DFT results

| Compound | Symmetry | Method | Formation energy per atom [eV per atom] |
|---|---|---|---|
| triclinic Br1 Cl5 Cs1 In1 Pb1 | P1 | r2SCAN meta-GGA | -1.56 |